Computed values

PET-OMAD-S (machine-learned potential) gives the (110) surface of ScInN2 (P4/mmm) (4.6 Å film) a surface formation energy of 1.02 J m⁻². GGA-PBE predicts that the (100) Sn7S2Se5 surface (C2/m) (8.4 Å film) (remark: doubtful: it includes the strain energy of another functional's geometry) has a surface formation energy of 0.22 J m⁻². AM05 gives the (100) surface of CuNbO3 (C2/m) (10.2 Å film) a surface formation energy of 0.42 J m⁻². PET-OMat-S (machine-learned potential) gives the (11-20) CoRu3Mo3 surface (R3m) (4.0 Å film) a surface formation energy of 2.39 J m⁻². GGA-PBEsol gives the (101) surface of KInTe2 (I4/mcm) (8.3 Å film) a surface formation energy of 0.37 J m⁻². PET-MAD-S 1.6 (machine-learned potential) gives the (11-20) Al2In3P5 surface (R3m) (8.2 Å film) a surface formation energy of 0.76 J m⁻². rigid-ion Morse (force field) predicts that the (100) theta-Al2O3 surface (5.8 Å film) has a surface formation energy of 1.70 J m⁻². Experiment gives Al2O3 (phase not stated) a mean surface energy of 0.905 J/m² (face). RPBE gives the (110) surface of GeSiO4 (C2221) (15.2 Å film) (remark: doubtful: it includes the strain energy of another functional's geometry) a surface formation energy of 0.91 J m⁻². PBE+D3(BJ) predicts that the (11-20) surface of BeZn3S3Se (P3m1) (7.5 Å film) (remark: doubtful: it includes the strain energy of another functional's geometry) has a surface formation energy of 0.51 J m⁻². r²SCAN gives the (10-10) Ca2SrF6 surface (P-3m1) (6.8 Å film) a surface formation energy of 0.79 J m⁻². PW91 predicts that the (11-20) Pb3SSeTe surface (P3m1) (6.5 Å film) (remark: doubtful: it includes the strain energy of another functional's geometry) has a surface formation energy of 0.42 J m⁻². r²SCAN gives the (11-20) surface of Cd2SeTe (P3m1) (4.4 Å film) a surface formation energy of 0.23 J m⁻².